Calculated properties

We ran RPBE//rev-vdW-DF2 on SiCl2CH3* on Si-terminated TiSi(210) (cell axes b < c < a) (remark: the same calculation in rev-vdW-DF2 missed its lab check) and found that its reaction energy of formation from gaseous CH4, SiH4, HCl and H2 is -1.55 eV.
We ran HSE06 on r2SCAN geometries on heavily lanthanum-doped ZnO (P63mc, 6.25% of the zinc replaced, 2.6×10²¹ dopant atoms/cm³) (periodic array of neutral dopants, at the undoped r2SCAN lattice, no spin-orbit coupling) (remark: this method missed its lab check) and found that its BM shift (undoped host, RBA, same electron density n) is 1.999 eV, its optical effective mass for the same electron doping modeled by a rigid Fermi-level shift in the undoped host is 0.550 m_e and its unscreened Drude plasma frequency of the pure host with equivalent rigid-band electron doping is 2.57 eV.
We ran CCSD(T)//ωB97X-D3(BJ) on the gas-phase dissociative electron attachment e⁻ + LaMeCl2 → LaMeCl⁻ + Cl (remark: not checked against measurements) and found that its thermodynamic threshold energy at 0 K is 4.04 eV.
We ran PBE0-D3(BJ)/SMD//B3LYP-D4 on the aqueous cleavage of the Si-Si bond of Si(OH)3-SiH2OH (a cluster model of silicon) by water (3 further explicit waters, in pure water, associative path) (remark: this method missed its lab check; the change with temperature is unreliable) and found that its log10 of the reaction rate per bond in 1/s from the Eyring equation for pure water at 80 °C is -4.1 and its log10 of the reaction rate per bond in 1/s from the Eyring equation for pure water at 160 °C is -2.8.
When dissociative electron capture by Ga(AsH3) in the gas phase to form Ga⁻ and AsH3 is calculated with CCSD(T)//ωB97X-D3(BJ) (remark: not checked against measurements; an atom's spin-orbit lowering may be too small), the thermodynamic threshold energy at 0 K is -0.15 eV.
When a Zn atom (bonded to 5 O; 3.80 Å from the defect) at an O vacancy holding two H (charge 0; as two H on metals; the missing O was bonded to 2 In and 2 Ga; nearest metals Ga at 1.8 Å, In at 2.1 Å, Ga at 2.4 Å, In at 2.5 Å and In at 3.6 Å) in InGaZnO4 (amorphous, quench rate = 270 K/ps) is calculated with LAK on r2SCAN geometries (remark: such values missed their lab check; a learned potential made the glass), the ⁶⁷Zn quadrupole coupling C_Q (eQV_zz/h) is 9.3 MHz.
When adsorbed Si2H6 on the silicon-terminated (111) surface of CoSi2 already bearing 1.8 PF3 per square nanometer (1.12 nm² cell) is calculated with optB88-vdW//rev-vdW-DF2 (remark: the same calculation in rev-vdW-DF2 missed its lab check on clean surfaces), the adsorption energy, with more negative values meaning stronger binding is -0.53 eV and the ΔE_ads relative to the clean surface (positive = weaker adsorption) is -0.11 eV.
When the first transition state in the aqueous cleavage of the In-N bond of [In(OH)3-NH2]⁻ (a cluster model of InN in an alkali) by H2O2 (keeping its O-O bond) (3 further explicit waters, etchant at 1 mol/L, a path on which the metal first binds the new group; at this point: In-O forms and 2 H transfers) is calculated with ωB97M-V/SMD//B3LYP-D4, the Wiberg bond order (WBO) of the indium–nitrogen bond to the leaving group is 0.33, the charge of the central In in Knizia's intrinsic atomic orbital scheme is 1.53 e, the IAO charge on the leaving N is -0.81 e and the In-O WBO (bond being formed) is 0.16.